Simulation summary

According to DFT-HSE06, Ca on Ga's site next to Mn on Ga's site in wurtzite GaN (space group P63mc) (charge +1, spin 1, about Cs symmetry, nucleus: Ga with 4 N at 1.88 to 2.08 Å, 3.31 Å from the atom with the most spin, mean of 2 alike) has a quadrupole coupling eQVzz/h of ⁶⁹Ga of 32.8 MHz, a field-gradient asymmetry η of 0.36, a net spin on the atom (in its Voronoi cell) of 0.006 electrons, a net s spin on the atom (in its PAW sphere) of 0.003 electrons and a net p spin on the atom (in its PAW sphere) of 0.004 electrons.
According to DD-PBE0 on HSE06 geometries, a complex of a calcium atom occupying a gallium lattice site and an oxygen vacancy in monoclinic Ga2O3 (charge +2, spin 1/2, on the Ga site with 4 O at a mean 1.84 Å and the O site with 3 Ga at a mean 1.91 Å, about C1 symmetry, nucleus: Ga with 4 O at 1.83 to 1.86 Å, 3.36 Å from the atom with the most spin) has a quadrupole coupling eQVzz/h of ⁶⁹Ga of 16.0 MHz and a net spin on the atom (in its Voronoi cell) of -0.002 electrons.